{"compound": "wurtzite MgO", "space_group": "P63mc", "system": "on the lattice of ZnO", "method": "DFT (LDA)", "calculated VBM–CBM gap [eV]": 3.76, "lab value": "unstrained MgO (rock-salt, Fm-3m): band gap = 7.8 eV (approximate)"}
{"compound": "LiAgF2", "space_group": "#8", "method": "AM05", "calculated VBM–CBM gap [eV]": 0.95}
{"compound": "2H-SnS2", "system": "+1% biaxial strain in the (0001) plane", "method": "LDA (VWN)", "calculated VBM–CBM gap [eV]": 0.90, "lab value": "SnS2 (P-3m1): band gap = 2.21 eV (single crystal, grown by chemical vapor transport)"}
{"compound": "Ag2LiCl2Br", "space_group": "#156", "system": "-1.5% biaxial strain in the (0001) plane", "method": "revPBE", "calculated VBM–CBM gap [eV]": 1.87}
{"compound": "ZrSi2O6", "space_group": "#21", "system": "at 1.5 GPa", "method": "AM05", "calculated VBM–CBM gap [eV]": 5.29}
{"compound": "sphalerite-type CdTe", "system": "+1% uniaxial strain along [111]", "method": "GW (G₀W₀@PBE)", "calculated VBM–CBM gap [eV]": 1.40, "lab value": "unstrained CdTe (cubic, F-43m): band gap = 1.45 eV"}
{"compound": "anatase TiO2", "method": "DFT (LDA)", "calculated VBM–CBM gap [eV]": 2.01, "lab value": "band gap = 3.2 eV (anatase, bulk)"}
{"compound": "zinc-blende AlP", "system": "on the lattice of GaP", "method": "HSE06+D3(BJ)", "calculated VBM–CBM gap [eV]": 2.28, "lab value": "unstrained AlP (zincblende, F-43m): band gap = 2.49 eV (0 K, indirect)"}
{"compound": "GeBi2Te4", "system": "two-dimensional crystal", "method": "WC", "calculated VBM–CBM gap [eV]": 0.90}
{"compound": "rhombohedral BaTiO3", "space_group": "R3m", "method": "RPBE", "calculated VBM–CBM gap [eV]": 2.33, "lab value": "BaTiO3 (tetragonal, P4mm): band gap = 3.3 eV"}
{"compound": "FeCuIr4Se8", "space_group": "#216", "system": "+1% uniaxial strain along [001], other dimensions held", "method": "DFT-PBE", "remark": "not the ground state", "calculated VBM–CBM gap [eV]": 0.00}
{"compound": "Si2P2O", "space_group": "#36", "system": "-1% biaxial strain in the (001) plane", "method": "DFT-PBE", "calculated VBM–CBM gap [eV]": 1.40}
{"compound": "ordered Ge1.5Si1.5N4", "space_group": "#5", "system": "+2.4% uniaxial strain along [001]", "method": "DFT-PBEsol", "calculated VBM–CBM gap [eV]": 2.90}
{"compound": "CaAl2HfO6", "space_group": "#155", "method": "revPBE", "calculated VBM–CBM gap [eV]": 3.90}
{"compound": "Mo4AlSe8", "space_group": "F-43m", "system": "started as F-43m", "method": "DFT-PBEsol", "calculated VBM–CBM gap [eV]": 0.00}
{"compound": "CuAu-ordered AlGaN2", "space_group": "P-4m2", "system": "-2% biaxial strain in the (001) plane", "method": "HSE06@PBE", "calculated VBM–CBM gap [eV]": 4.28}